At the r2SCAN+D3(BJ) level, S incorporated on the I sublattice (S_I) (site 2 of 3) in ordered TiBr0.5I2.5 (space group Amm2, no. 38) (1 in 20) (remark: doubtful: the cells may differ in a second way, such as a distortion that only some of them made, so their differences needn't come from the stated change) shows a net magnetic moment of the simulation cell (spin only) of 1.001 Bohr magnetons and a largest single-site spin moment (m_max) of 0.763 Bohr magnetons. According to GGA-PBEsol, the (100) surface of Ni3Ge (space group I4/mmm, no. 139) (7.2 Å film) has an average DOS within approximately ±0.2 eV of the Fermi level of 1.131 states/eV per atom. At the r²SCAN level, Ag substituting for Si (site 2 of 5) in 15R-SiC (space group R3m) (1 in 20) shows a lattice constant a of 3.092 Å, a c-axis lattice parameter of 38.20 Å, an avg. dopant–NN distance (4 neighbors) of 2.142 Å and a change in average atomic volume of 2.054 %. At the r2SCAN+D3(BJ) level, a two-dimensional (2D) nanosheet of Zn2CdSe3 (space group P21/m, no. 11) (2 layers) shows an ionization energy of 6.15 eV.